First-principles data

[rev-vdW-DF2] CH3OH adsorbed on the (0001) face of ruthenium with an existing adlayer of 2.5 acac/nm², 1.59 nm² cell, acac: acetylacetonate (remark: this method missed its lab check on clean surfaces): E_ad (negative = bound) = -0.83 eV